{"formula": "ordered Cd0.5Zn0.5Te", "sg": "P3m1", "case": "+3% biaxial strain in the (0001) plane", "xc": "DFT (PBEsol)", "unit cell dimension a [angstrom]": 4.542, "unit cell dimension c [angstrom]": 7.165, "density [g/cm3]": 5.616, "average nearest-neighbor distance [angstrom]": 2.700, "smallest first-neighbour distance of tellurium [angstrom]": 2.637, "maximum first-shell bond length around tellurium [angstrom]": 2.803}
{"formula": "Sr2HfTiO6 (strontium hafnium titanium oxide)", "sg": "Amm2", "case": "-2.4% biaxial strain in the (001) plane", "xc": "DFT (PBEsol)", "unit cell dimension a [angstrom]": 7.730, "b-axis length [angstrom]": 5.559, "unit cell dimension c [angstrom]": 5.851, "density [g/cm3]": 6.573, "average nearest-neighbor distance [angstrom]": 2.053, "smallest first-neighbour distance of oxygen [angstrom]": 1.845}